a-InGaZnO₄ cooled at a rate of 3 × 10¹² K/s, O atom (bonded to 2 In and 2 Zn; 3.14 Å from the defect) at an O vacancy (charge 0; the missing O was bonded to 2 In and 1 Zn; nearest metals In at 1.8 Å, In at 1.9 Å, Zn at 2.0 Å, Ga at 3.0 Å and Zn at 3.4 Å) / DFT (r2SCAN) (remark: such values missed their lab check; a learned potential made the glass) / ¹⁷O quadrupole coupling constant (C_Q) 2.15 MHz / quadrupolar asymmetry 0.81
clean W(110), reaction MoOCl4 → MoOCl3* + Cl* at a full inhibitor layer of 3-hexyne (bound by hexyne → C6H9* + ½ H2; 3.4 per nm²), less one molecule per cell,, cell footprint 1.48 nm² / rev-vdW-DF2//r2SCAN+rVV10 (remark: not checked against measurements; from a constrained structure, not a true saddle) / ΔE_TS (vs. separated reactants) -4.85 eV
gaseous CrOF, name: fluorooxochromium / ωB97X-D3(BJ) / chromium–oxygen distance 1.573 angstrom / chromium–fluorine distance 1.772 angstrom / angle subtended at Cr by F and O 141 deg
formation of Al(N(CH₃)₂)3Cl* and Rh(PF₃)₂* from Al(N(CH₃)₂)3* and RhCl(PF₃)₂* on the Al/Rh termination of RhAl(110) / rev-vdW-DF2 (remark: the saddle is only one stage's, and another may be higher; a much lower path may exist; DFT didn't follow the whole path) / transition-state Rh–Cl bond length for the bond being broken 2.56 angstrom / d_TS(Al-Cl), forming bond 3.87 angstrom / absolute value of the transition-state imaginary frequency, frozen slab 49 1/cm / Bader charge on the adsorbate in the transition state (net) -0.65 e / ZPE correction to the forward barrier 0.01 eV
bare Mo(110), surface Mo atom (bonded to H and 10 Mo, and to As of the adsorbate; level with the adsorbate-free surface's top heavy atom) beside reacted AsH3 (split into As (on Mo) and 3 × H (on Mo)), coverage 0.89 per nm² / r2SCAN on r2SCAN+rVV10 geometries (remark: other products may be lower) / Bader atomic charge q(Mo) in the electronic ground state 0.25 e / Mo Bader charge (core-hole state, incl. hole charge) -0.22 e
H_i in a-In-Ga-Zn-O (In:Ga:Zn = 1:4:1), structure 4, 174 atoms per cell, E_F = E_C, μ = ½E(H₂) / DFT (r2SCAN) (remark: a learned potential made the glass; not checked against measurements) / defect formation energy at the lowest-energy site, q = +1 -1.08 eV / minimum E_form over sites (q = -1, non-hydride structures omitted at q = -1) 0.89 eV / lowest formation energy over all sites for a hydroxyl next to two trapped electrons at charge -1 0.07 eV
gaseous RhCp(CO)(PMe3), name: carbonyl(cyclopentadienyl)(trimethylphosphine)rhodium / ωB97X-D3(BJ) / shortest Rh–C bond length (central atom to ligand) 1.823 angstrom / longest Rh–C distance from the central atom to a ligand 2.309 angstrom / rhodium–phosphorus distance 2.212 angstrom / C–Rh–Ct angle (Ct = cyclopentadienyl centroid) 140 deg / angle subtended at Rh by C and P 87 deg / angle between the Rh–Cp centroid vector and the Rh–P bond 132 deg
a-Si₂N₂O slab carrying 1.7 NH₂, 3.4 OH and 3.4 NH per nm² of surface, etch step (*NH)2(*O)SiF + HF(g) → (*NH)(*O)SiF2 + *NH2 (HF breaking the Si-N back bond), before its 1.71 Å bond breaks, the reacting Si has bonded neighbors F at 1.59 Å, O at 1.64 Å and N at 1.69 and 1.71 Å, simulation cell area 1.18 nm² / RPBE//r2SCAN+rVV10 (remark: not checked against measurements; one patch of a glass that a learned potential made; one site of one small amorphous model; the surface is metastable, as it has a lower form) / reactant adsorption energy (negative if bound) -0.36 eV
β-Si3N4(0001) with 6.0 NH2 and 6.0 NH per nm², reaction N-SiH3* + NH2 → N-SiH2* + NH3 (hydrogen abstraction by a radical; following N-H* + SiH3(NiPr2) → N-SiH3* + HNiPr2; the grafted Si is bonded to one NH of the surface), 1.50 nm² cell / HSE06-D3(BJ)//r2SCAN+rVV10 / calculated band gap of the thin slab before the reaction step (surface states included) 4.34 eV / energy of the slab's highest occupied state with respect to vacuum prior to reaction -5.14 eV / lowest unoccupied orbital energy of the unreacted slab on the vacuum scale -0.81 eV / calculated E_gap (thin slab, incl. surface states, TS) 2.20 eV / calculated gap between the highest occupied and lowest unoccupied levels of the reacted thin slab (surface states included, any gaseous product removed) 2.68 eV / top of the slab's occupied states referenced to vacuum after the step once any gaseous product has left -4.69 eV
the gas-phase dissociative ionization e⁻ + MoO(OMe)2 → MoO(OMe)⁺ + OCH3 + 2 e⁻ / ωB97M-V//ωB97X-D3(BJ) (remark: not checked against measurements; a ground state's spin is unsure) / minimum energy thermochemically required for the reaction at 0 K 11.49 eV
gaseous MoMeCl4, name: tetrachloro(methyl)molybdenum / PBE0-D3(BJ)//ωB97X-D3(BJ) (remark: not checked against measurements) / ionisation energy (vertical) 8.84 eV / adiabatic ionisation potential (AIP) for forming the rearranged cation 8.02 eV / EA_v 3.19 eV / EA_adiab 3.63 eV / VDE of the anion 3.80 eV
amorphous-phase Zn₂SiO₄, reaction Zn-O + H2O → Zn-OH + H-O of one molecule with one Zn-O bond, at one 1.88 Å bond in a linkage with Zn–O–Si angle 145°, chosen for a low saddle-point energy, nearest neighbours 5 O for the attacked Zn and 1 Si plus 1 Zn for the leaving O / PBE0-D3(BJ) on r2SCAN+rVV10 geometries (remark: a learned potential made the glass) / calculated gamma-point energy gap of the simulation cell before exposure to the molecule 4.85 eV
NH₂-terminated α-cristobalite SiO₂(101) (4.9 NH₂/nm²), band of the antisymmetric N-H stretch of weakly hydrogen-bonded NH2 bonded to Si (one mode per cell) at the reacting site before the step N-H* + SiMe3(NMe2) → N-SiMe3* + HNMe2, cell covering 1.6 square nanometres / rev-vdW-DF2 (remark: such values missed their lab check in r2SCAN+rVV10; one of several forms of this termination) / harmonic frequency ω 3500 1/cm
diamond cubic Si in Fd3̄m, Au interstitial defect, charge 0, spin 1/2, about Td symmetry, nucleus: Si with 4 Si at 2.34 to 2.44 Å and 1 Au at 2.49 Å, 2.49 Å from the atom with the most spin, mean of 4 alike / hybrid DFT (HSE06) (remark: this charge is never the stable one; probably depends on the cell's size) / integrated spin magnetization in the atom's Voronoi volume 0.022 electrons / atomic s spin population ρ_s (PAW sphere) 0.005 electrons / p-projected spin magnetization within the atom's PAW sphere -0.002 electrons / integrated d spin density inside the atomic PAW sphere 0.006 electrons
interstitial O in amorphous In-Ga-Zn oxide (In:Ga:Zn = 1:2:1), at a site where it rests at charge 0 as a peroxide ion, with O bonded to Zn at 2.04 Å, Zn at 2.04 Å, Zn at 2.05 Å, and O bonded to Ga at 2.01 Å, In at 2.20 Å, Fermi level at the conduction band minimum, against ½O2 / DFT (r2SCAN) (remark: a learned potential made the glass; not checked against measurements, and a related check on crystals missed; one site in one model; includes a lasting rearrangement of the glass) / E_form, charge state -2 -1.26 eV
monoclinic HfO2 in P21/c, Nb on Hf's site, charge -1, spin 1, about C1 symmetry, nucleus: O with 3 Hf at 2.11 to 2.21 Å and 1 Nb at 2.26 Å, 2.26 Å from the atom with the most spin / hybrid DFT (HSE06) / a_iso(¹⁷O) 1.69 MHz / uniaxial hyperfine constant b of the oxygen-17 nucleus (A∥ = a + 2b) 1.02 MHz / ¹⁷O quadrupolar coupling constant C_Q -1.03 MHz / η_EFG 0.44 / integrated spin magnetization in the atom's Voronoi volume 0.047 electrons / atomic s spin population ρ_s (PAW sphere) -0.001 electrons